clean NiAl(110) with adsorbed SiH3(NiPr2), non-dissociative adsorption, θ = 1.08 nm⁻² by r2SCAN+rVV10 (remark: this method missed its lab check; partly dissociated, with a bond stretched by over 18%) => adsorption energy E_ads (negative = exothermic) -1.66 eV
beta-silicon carbide, cobalt incorporated on the silicon sublattice (Co(Si)), defect charge +1, concentration 1e20 cm⁻³, carrier-phonon scattering not included by PBEsol (partly with r2SCAN force constants) + T-matrix and Boltzmann transport (remark: the same calculation in r2SCAN missed its lab check on dopants that give free carriers; the defect's scattering is probably a little low; may not be converged in the phonon mesh; from a small supercell, whose images affect the defect strongly) => phonon heat conductivity at a temperature of 200 K 390 W/m-K, phonon heat conductivity at a temperature of 400 K 189 W/m-K, phonon heat conductivity at a temperature of 600 K 130 W/m-K
H3O⁺-assisted hydrolysis of Si(CH3)3–NHSiH3 (a cluster mimicking SiCN) at the Si–N bond in water, extra explicit waters: 3, etchant: 1 M, mechanism: associative by B3LYP-D4/C-PCM (remark: this method missed its lab check; ωB97M-V's Si-N barriers are far below those from measured etch rates) => Gibbs free energy at 25 °C of the upper point relative to the lower point (points taken from the ωB97M-V barrier) 44.0 kJ mol⁻¹
the gas-phase dissociation Mo(MeCp)(CO)2⁻ → Mo(CO)2 + MeCp⁻ by ωB97M-V//ωB97X-D3(BJ) (remark: not checked against measurements; a ground state's spin is unsure) => 0 K dissociation energy 4.28 eV